Simulation summary

## PdSe2 (space group Pa-3)
r2SCAN results
density: 7.24 g/cm³
decomposition energy (negative if stable): 43 meV/atom
cohesive energy per atom: 3.33 eV per atom
DOS(EF): 0.60 per eV per atom
experiment: PdSe2 (distorted pyrite-type orthorhombic, Pbca): density = 6.77 g/cm³

## AgBaCuTe2 (space group P3m1)
r²SCAN+rVV10 results
magnetic moment per atom: 0.00 μB/atom

## KNbO3 (space group R3m)
HSE06 results
computed band gap: 3.94 eV

## Nb2SiB (space group R-3m)
PBE results
density: 6.39 g/cm³
decomposition energy (negative if stable): 306 meV/atom
cohesive energy per atom: 6.62 eV per atom
DOS(EF): 0.41 per eV per atom